First-principles data

HfN in Fm-3m, Ti dopant on a Hf site, Δμi ≤ 0 and vacancy E_f ≥ 0 as the only bounds on the rich limits, no limits from other compounds; DFT (r2SCAN) (remark: not checked against measurements); defect formation energy of dissolved Ti, Hf-rich chemical potentials, bulk Ti reference -0.48 eV; defect formation energy of dissolved Ti, N-rich chemical potentials, bulk Ti reference -1.36 eV
excess Ti atom in non-crystalline Ta75Si25, relaxed from the largest voids, site-averaged; PBEsol on r2SCAN geometries (remark: not checked against measurements; a learned potential made the glass); formation energy with μ_Ti = E(bulk Ti) 0.97 eV